Relaxed structures from a DFT study of a Si vacancy near the interface of Al2O3 on 4H-SiC(0001)

They can include metastable forms and reference structures, such as a clean host or a free molecule. Learned potentials proposed many of the starting structures, and made any amorphous part.

A periodic cell (Al100C150H8O162Si149, charge +1, net moment 1 μB), relaxed in HSE06:
569
Lattice="10.6706 11.0892 0 -11.5242 11.0892 0 0.2194 0.2714 24.2736" pbc="T T T"
C -3.36 11.907 0.126
C 7.739 11.903 0.133
C -0.761 3.12 0.213
C -3.777 3.774 0.206
C 4.288 4.511 0.239
C -4.617 6.682 0.227
C 0.448 8.264 0.178
C -5.528 9.651 0.196
C -1.217 14.207 0.231
C -4.223 14.859 0.218
C 3.854 15.562 0.189
C -5.052 17.782 0.245
C -0.023 19.33 0.212
C 0.032 0.11 0.309
C -7.68 7.548 0.292
C -2.433 8.941 0.265
C 5.572 9.671 0.334
C -8.529 10.508 0.283
C 2.56 10.58 0.342
C -0.397 11.218 0.291
C -6.361 12.645 0.333
C 4.743 12.642 0.342
C -2.899 20.015 0.333
C 2.215 2.376 0.386
C 1.299 5.297 0.364
C -1.633 6.014 0.42
C 1.769 13.489 0.368
C 0.847 16.366 0.37
C -2.078 17.095 0.437
C 3.457 7.641 0.471
Si -2.487 2.544 0.782
Si -6.364 6.223 0.779
Si -4.216 8.427 0.803
Si -5.051 11.38 0.81
Si 6.064 11.397 0.843
Si -2.93 13.631 0.797
Si 5.185 14.397 0.849
Si 0.456 1.865 0.88
Si -3.365 5.477 0.9
Si 4.771 6.271 0.879
Si 1.7 7.072 0.869
Si 6.841 8.403 0.913
Si -7.192 9.239 0.919
Si -10.242 9.923 0.898
Si 0.853 9.958 0.88
Si -2.115 10.711 0.866
Si 8.976 10.693 0.884
Si 0.016 12.97 0.876
Si -5.919 14.395 0.873
Si -3.798 16.558 0.912
Si 1.256 18.142 0.869
Si 2.637 4.103 1.011
Si -0.384 4.777 1.046
Si -1.184 7.735 0.974
Si -8.043 12.189 0.996
Si 3.043 12.253 1.002
Si 2.199 15.195 1.004
Si -1.63 18.812 1.011
Si 3.892 9.376 1.072
Si -0.829 15.86 1.064
C -2.501 2.532 2.72
C -6.363 6.249 2.714
C -4.195 8.457 2.721
C -5.061 11.406 2.731
C 6.026 11.39 2.743
C -2.929 13.624 2.73
C 0.484 1.822 2.778
C -3.36 5.49 2.785
C 1.783 7.016 2.771
C -1.204 7.73 2.833
C -7.216 9.229 2.791
C -10.199 9.944 2.789
C 0.902 9.973 2.769
C 8.97 10.647 2.779
C -2.083 10.688 2.762
C -8.058 12.174 2.839
C 3.02 12.207 2.835
C 0.052 12.923 2.773
C -5.919 14.384 2.77
C 5.178 14.383 2.755
C -3.779 16.559 2.799
C 1.314 18.082 2.778
C 2.643 4.089 2.858
C -0.368 4.768 2.878
C 4.848 6.386 2.851
C 6.744 8.332 2.862
C 2.187 15.147 2.851
C -0.806 15.85 2.893
C -1.658 18.807 2.863
Si 4.302 10.952 3.348
Si -1.246 1.303 3.398
Si -2.098 4.25 3.428
Si -5.077 5.021 3.391
Si -2.937 7.222 3.403
Si -5.917 7.97 3.366
Si -8.92 8.713 3.421
Si 2.072 8.718 3.427
Si -0.821 9.462 3.423
Si 7.255 10.119 3.42
Si -3.791 10.179 3.384
Si -6.759 10.933 3.423
Si -9.775 11.664 3.424
Si 1.311 11.698 3.42
Si -1.662 12.412 3.397
Si -4.632 13.131 3.376
Si 6.459 13.138 3.378
Si -7.608 13.905 3.444
Si 3.487 13.925 3.445
Si -2.52 15.329 3.44
Si -5.472 16.095 3.428
Si 2.616 16.878 3.421
Si -3.366 18.273 3.447
Si -1.24 20.538 3.433
Si 0.922 3.538 3.462
Si 3.105 5.826 3.451
Si 0.059 6.5 3.466
C 5.483 7.659 3.531
Si 0.483 14.627 3.464
Si -0.37 17.585 3.473
C 5.248 7.887 5.077
C 4.321 10.887 5.234
C -1.229 1.309 5.295
C 0.916 3.521 5.334
C -2.087 4.255 5.312
C -5.072 5.011 5.287
C 3.054 5.754 5.323
C 0.066 6.485 5.331
C -2.932 7.222 5.294
C -5.918 7.962 5.274
C -8.908 8.699 5.312
C 2.204 8.701 5.268
C -0.792 9.45 5.301
C -3.784 10.171 5.28
C 7.31 10.163 5.297
C -6.768 10.92 5.307
C -9.765 11.656 5.311
C 1.33 11.662 5.298
C -1.65 12.4 5.294
C -4.635 13.122 5.281
C 6.455 13.129 5.276
C -7.617 13.879 5.323
C 3.482 13.88 5.319
C 0.492 14.611 5.337
C -2.506 15.336 5.325
C -5.478 16.071 5.308
C 2.623 16.845 5.312
C -0.358 17.569 5.345
C -3.339 18.287 5.322
C -1.225 20.535 5.316
Si 3.947 9.149 5.828
Si 0.481 1.792 5.937
Si 2.625 4.019 5.942
Si -0.375 4.749 5.942
Si -3.364 5.497 5.922
Si -6.342 6.244 5.928
Si 4.779 6.221 5.905
Si 1.773 6.963 5.942
Si -1.229 7.721 5.927
Si 6.898 8.427 5.898
Si -4.217 8.452 5.918
Si -7.197 9.191 5.928
Si -10.186 9.929 5.939
Si 0.912 9.943 5.923
Si -2.084 10.677 5.919
Si 9.015 10.672 5.924
Si -5.061 11.401 5.919
Si 6.034 11.396 5.895
Si -8.053 12.148 5.93
Si 3.044 12.143 5.903
Si 0.053 12.89 5.938
Si -2.939 13.617 5.933
Si 8.155 13.621 5.927
Si -5.901 14.355 5.931
Si 5.191 14.374 5.923
Si 2.199 15.116 5.943
Si -3.778 16.571 5.946
Si -1.643 18.803 5.942
Si -0.796 15.841 5.952
Si 1.344 18.065 5.955
C 3.918 9.163 7.744
C 0.485 1.787 7.818
C 2.624 4.014 7.821
C -0.374 4.747 7.82
C -3.356 5.498 7.802
C 4.765 6.237 7.792
C 1.768 6.965 7.814
C -1.226 7.718 7.797
C -4.22 8.448 7.803
C 6.873 8.437 7.785
C -7.202 9.188 7.821
C 0.923 9.912 7.795
C -2.081 10.67 7.799
C 9.011 10.67 7.804
C -5.07 11.396 7.801
C 6.016 11.393 7.778
C -8.054 12.144 7.81
C 3.052 12.137 7.782
C 0.063 12.876 7.815
C -2.942 13.615 7.819
C 8.148 13.619 7.811
C -5.902 14.364 7.813
C 5.192 14.372 7.806
C 2.198 15.103 7.825
C -0.797 15.834 7.831
C -3.775 16.58 7.818
C 4.328 17.326 7.815
C 1.34 18.05 7.837
C -1.649 18.805 7.814
C 0.488 21.006 7.82
Si -0.81 3.011 8.433
Si -1.653 5.997 8.44
Si 3.48 7.457 8.429
Si 0.48 8.188 8.438
Si -2.515 8.943 8.433
Si 8.582 8.939 8.431
Si 5.605 9.666 8.433
Si 2.633 10.411 8.412
Si -0.364 11.143 8.425
Si -3.376 11.888 8.441
Si 7.714 11.888 8.43
Si -6.341 12.636 8.428
Si 4.757 12.64 8.414
Si -9.326 13.375 8.447
Si 1.777 13.372 8.438
Si -1.232 14.101 8.439
Si -7.186 15.595 8.431
Si 3.908 15.598 8.443
Si -5.054 17.805 8.449
Si -0.796 22.232 8.438
Si 1.335 5.233 8.454
Si -4.632 6.722 8.452
Si -5.494 9.674 8.46
Si -8.482 10.425 8.457
Si -4.2 14.872 8.464
Si 6.891 14.879 8.456
Si 0.91 16.323 8.469
Si -2.074 17.084 8.455
Si 3.045 18.552 8.461
Si 0.055 19.279 8.46
C -0.826 2.993 10.308
C -1.637 6.01 10.309
C -4.628 6.715 10.332
C 3.461 7.454 10.324
C 0.486 8.172 10.323
C -2.52 8.947 10.306
C 8.571 8.945 10.306
C 5.587 9.662 10.339
C 2.623 10.426 10.318
C -0.36 11.123 10.304
C -3.398 11.879 10.335
C 7.689 11.879 10.324
C -6.343 12.649 10.296
C 4.753 12.649 10.283
C 1.78 13.375 10.345
C -1.245 14.082 10.314
C -7.187 15.589 10.324
C 3.907 15.587 10.337
C -2.062 17.098 10.323
C -5.056 17.802 10.326
C -0.794 22.215 10.32
C 1.33 5.213 10.355
C -5.505 9.667 10.362
C -8.485 10.435 10.36
C -9.322 13.379 10.353
C -4.191 14.894 10.377
C 6.897 14.896 10.371
C 0.904 16.301 10.374
C 3.033 18.544 10.356
C 0.058 19.263 10.351
Si 0.476 1.772 10.899
Si 2.633 4.013 10.934
Si -0.411 4.73 10.936
Si 4.767 6.233 10.929
Si 1.757 6.931 10.944
Si -1.236 7.731 10.945
Si 3.883 9.173 10.936
Si 0.919 9.887 10.928
Si -2.09 10.662 10.896
Si 8.996 10.663 10.898
Si 3.068 12.156 10.94
Si 0.057 12.856 10.892
Si -2.957 13.597 10.901
Si 8.128 13.598 10.893
Si -5.893 14.364 10.914
Si 5.197 14.361 10.921
Si 2.205 15.098 10.947
Si 4.342 17.32 10.945
Si -3.31 5.554 11.028
Si -4.218 8.431 10.989
Si 6.873 8.43 10.984
Si -7.213 9.178 10.958
Si -5.114 11.394 10.979
Si 5.976 11.389 10.965
Si -8.031 12.164 10.958
Si -0.836 15.819 10.951
Si -3.739 16.645 11.033
Si 1.329 18.02 10.97
Si -1.668 18.822 10.96
Si 0.483 20.98 10.961
H 0.502 1.731 12.373
H 4.731 6.214 12.418
H 0.081 12.809 12.368
H 4.319 17.291 12.435
O -0.536 4.643 12.516
O -2.007 10.733 12.53
O 9.063 10.733 12.531
O -0.968 15.734 12.531
O 2.793 4.021 12.613
O 1.834 6.885 12.6
O -1.348 7.903 12.595
O -4.181 8.297 12.585
O 6.899 8.303 12.582
O -7.323 9.275 12.605
O 3.758 9.266 12.586
O 0.907 9.692 12.567
O 5.748 11.44 12.597
O -5.339 11.459 12.612
O 3.202 12.239 12.617
O -7.887 12.257 12.636
O -3.064 13.521 12.564
O 8.007 13.528 12.556
O -5.898 14.284 12.585
O 5.179 14.268 12.594
O 2.356 15.101 12.629
O 1.402 17.972 12.63
O -1.791 18.996 12.611
O 0.462 20.78 12.605
O -3.107 5.722 12.653
O -3.555 16.827 12.656
Al -2.986 7.424 13.54
Al -6.851 10.836 13.474
Al 4.243 10.833 13.468
Al -7.475 13.999 13.535
Al -3.441 18.51 13.547
Al 2.012 8.478 13.638
Al 3.591 13.975 13.556
Al -1.744 4.057 13.651
Al -0.943 9.433 13.663
Al -4.615 13.423 13.737
Al 6.465 13.428 13.745
Al -2.149 15.142 13.684
Al 1.564 19.56 13.682
Al -1.395 20.512 13.689
Al -1.955 12.115 13.756
Al 9.117 12.111 13.755
Al 2.549 5.387 13.929
Al 2.117 16.475 13.952
O -0.781 2.585 14.143
O -1.185 13.674 14.171
O -0.621 11.098 14.415
O 10.436 11.089 14.428
O -3.374 3.754 14.575
O -2.401 8.897 14.6
O -8.394 10.097 14.603
O 2.72 10.118 14.588
O -3.564 12.098 14.6
O 7.511 12.1 14.603
O -6.383 13.033 14.63
O 4.688 13.005 14.639
O -3.784 14.839 14.575
O -2.857 19.981 14.616
O 3.933 4.368 14.714
O 2.866 7.05 14.702
O 0.472 8.767 14.724
O 3.485 15.441 14.746
O 2.422 18.137 14.736
O 0.03 19.864 14.777
O 1.259 4.499 14.947
Al -10.044 10.98 14.874
Al 1.087 11.002 14.88
O -9.539 12.69 14.912
O 1.607 12.714 14.905
O -1.343 5.185 15.036
O 0.831 15.598 14.975
Al 0.69 2.747 15.076
O -5.975 10.48 15.146
O 5.127 10.466 15.146
Al 0.293 13.84 15.093
O -1.763 16.272 15.071
O -3.46 6.81 15.225
O -3.897 17.886 15.242
Al -3.136 5.125 15.694
Al -3.574 16.198 15.718
Al -4.425 11.178 15.776
Al 6.668 11.168 15.788
Al 0.126 5.443 15.953
Al -0.295 16.543 15.99
Al -7.303 9.595 16.067
Al 3.798 9.583 16.054
Al -2.952 8.376 16.204
Al -6.795 12.434 16.234
Al -3.39 19.45 16.222
Al 4.283 12.403 16.251
Al -7.091 15.439 16.401
Al 3.974 15.424 16.438
Al 2.81 7.124 16.459
Al 0.35 8.592 16.529
Al 2.385 18.224 16.494
O 0.932 6.862 16.568
O -10.55 10.624 16.635
O 0.595 10.61 16.628
O 0.515 17.961 16.618
Al -0.078 19.689 16.608
O -0.17 2.359 16.662
O -0.521 13.418 16.684
O -6.595 7.985 16.814
O 4.505 7.995 16.808
O 2.266 8.826 16.798
O -5.309 15.434 16.754
O 5.754 15.426 16.766
O -8.816 8.855 16.868
O -3.753 10 16.886
O 7.344 9.996 16.909
O 5.947 12.444 16.905
O -5.137 12.454 16.897
O -7.65 11.099 17.03
O -1.393 8.477 17.127
O 3.472 11.045 17.08
O -7.5 13.828 17.12
O 3.236 5.496 17.222
O 3.58 13.792 17.159
O -1.843 19.538 17.158
O -2.241 5.04 17.304
O -2.672 16.101 17.333
O 2.792 16.587 17.278
Al 0.205 0.9 17.561
O 0.324 4.675 17.61
Al -0.161 11.95 17.589
O -0.104 15.767 17.646
O -3.824 7.434 17.692
Al -4.673 14.018 17.703
Al 6.396 14.017 17.692
O -4.26 18.511 17.715
Al -1.085 3.549 17.768
Al -1.484 14.603 17.767
Al 1.923 10.285 17.91
Al -9.2 10.421 17.859
O -2.993 13.663 18.097
O 8.074 13.699 18.101
Al -5.486 7.769 18.186
Al 5.607 7.785 18.176
Al -2.494 6.447 18.345
Al 1.869 5.119 18.366
O -9.713 12.151 18.382
Al 1.428 16.219 18.432
Al -2.944 17.504 18.368
O -1.439 11.171 18.549
O 1.437 12.019 18.462
O 9.618 11.245 18.564
Al 2.81 13.124 18.605
Al -8.277 13.166 18.563
O 0.555 9.088 18.692
Al -4.023 10.306 18.665
Al 7.124 10.311 18.697
O 0.11 20.125 18.66
Al -1.248 9.084 18.95
O 5.564 9.45 18.925
O -5.595 9.471 18.872
Al -1.666 20.085 18.985
O 2.351 3.524 19.18
O 1.905 14.582 19.204
O -0.518 2.665 19.307
O 2.841 9.588 19.298
O -0.9 13.676 19.265
O -1.304 7.23 19.372
O -8.432 9.978 19.356
Al -2.363 12.498 19.421
Al 8.696 12.558 19.427
O -5.392 14.536 19.36
O 5.707 14.531 19.363
O -1.765 18.279 19.417
O -5.748 6.454 19.509
O 5.243 6.489 19.511
O -6.951 12.263 19.488
O 1.732 6.412 19.581
O -2.967 9.284 19.587
O -4.174 11.884 19.556
O 6.901 11.896 19.578
O 4.118 12.201 19.558
O 8.184 9.315 19.65
Al 4.3 10.404 19.699
Al -6.823 10.455 19.677
O 1.245 17.503 19.689
O -2.981 5.5 19.765
O -3.493 16.602 19.785
Al -4.639 5.103 19.944
Al 1.639 8.35 19.931
Al 1.329 19.503 19.854
Al -5.146 16.198 19.961
Al 0.986 2.882 20.147
Al 0.549 13.928 20.174
Al -5.599 13.11 20.452
Al 5.488 13.126 20.46
O -7.749 8.12 20.63
Al -1.649 6.319 20.893
Al -2.166 17.388 20.943
Al -6.674 6.898 21.047
Al 4.296 6.855 21.034
O -0.98 9.622 20.952
O -10.049 12.494 21.09
O 1.118 12.48 21.082
O -1.368 20.753 21.066
O 0.724 4.267 21.195
O 2.826 7.79 21.224
O -1.859 12.155 21.192
O 9.123 12.19 21.224
O 0.228 15.291 21.216
Al 1.608 5.924 21.408
Al -2.656 9.178 21.386
O -6.619 10.32 21.441
Al 1.048 16.926 21.436
Al 8.419 9.192 21.47
O 1.24 9.55 21.532
O 4.365 10.144 21.452
Al -0.26 11.232 21.482
Al 10.684 11.35 21.52
O 0.917 20.174 21.536
O 3.467 5.366 21.585
O 0.016 6.999 21.62
O -7.072 13.616 21.64
O 4.01 13.672 21.625
O 2.99 16.581 21.613
O -2.811 7.391 21.709
O -0.563 17.95 21.739
O -3.351 18.484 21.707
O -4.649 5.144 21.785
O -5.369 7.878 21.847
O -4.285 13.414 21.779
O 6.774 13.436 21.8
O -5.136 16.191 21.803
O 5.562 7.781 21.884
O -1.811 4.75 22.011
O 7.098 10.303 22.043
O -3.868 10.359 21.976
O -2.309 15.801 22.018
Al -8.101 9.343 22.053
Al -8.544 12.557 22.14
Al 2.857 9.413 22.209
Al 2.572 12.601 22.15
Al -3.223 12.012 22.373
Al 7.753 11.984 22.399
Al -3.41 3.972 22.508
Al -0.077 8.633 22.488
Al -5.386 9.596 22.506
Al -3.88 15.032 22.518
Al -0.503 19.656 22.523
Al -4.215 6.787 22.568
Al 5.552 9.484 22.645
Al 3.538 15.198 22.628
Al -4.729 17.844 22.579
Al -0.21 4.281 22.729
Al -7.509 15.141 22.653
Al -0.712 15.357 22.752
O -1.783 9.159 23.138
O -8.363 10.989 23.056
O 2.789 11.079 23.131
O 2.638 2.855 23.206
O 1.229 5.38 23.222
O -7.538 8.111 23.159
O -11.199 11.381 23.172
O -0.108 11.449 23.156
O 2.187 13.976 23.192
O 0.778 16.404 23.234
O -2.286 20.193 23.193
O 3.757 8.532 23.441
H -6.16 12.901 23.513
H 4.942 12.899 23.522
H -1.375 6.324 23.605
H -1.803 17.422 23.623
